{"compound": "clean (2 × 1) Si(001) surface", "system": "band of the antisymmetric Ge-H stretch of GeH3 bonded to Si (2 modes per cell) at the reacting site after the step GeH4(g) → GeH3* + H* (at the two atoms of one dimer (bare Si and bare Si)), 2.4 nm² cell", "method": "r²SCAN+rVV10", "remark": "the product may have lower forms", "mean length of the stretching bonds [Å]": 1.529, "Cartesian force constant between the bond's two atoms (along the bond) [eV/Å²]": 15.8}
{"compound": "a-SiO2 with 4.1 surface OH sites per nm²", "system": "band of the symmetric C-H stretch of CH3 bonded to N (2 modes per cell) at the reacting site after the step O-H* + SiMe3(NMe2) → O-SiMe2(NMe2)* + CH4, 1.5 nm² cell", "method": "rev-vdW-DF2", "remark": "one small patch, and a learned potential made the glass; the product may have lower forms", "mean length of the stretching bonds [Å]": 1.106}